SevenNet-l3i5 (machine-learned potential) run on NiPd (space group R-3m, rhombohedral) finished: ΔHf = 0.06 eV atom⁻¹